Computed values

## Ag2S (Cmcm)
HSEsol results
total magnetic moment per atom: 0.00 μ_B/atom

## Sc2NiAs (Pmc21)
r2SCAN results
incompressibility: 110 GPa

## Hf₅Ru₈In₅ (Cmmm, no. 65)
r2SCAN results
elastic shear modulus: 81 GPa
E-modulus: 207 GPa

## Rb2ZnI4 (P21/m), (011) surface
r2SCAN results
ionization energy: 5.96 eV